Computed values

We ran r²SCAN on NiZn₃ (I4/mmm, no. 139) and found that its resistivity at 300 K of a square wire 8 nm wide in r2SCAN is 19.5 μΩ cm.
We ran linear response in PBEsol on Ra₄AuHg₂Tl (R-3m, no. 166) and found that its electron-phonon coupling λ is 0.51.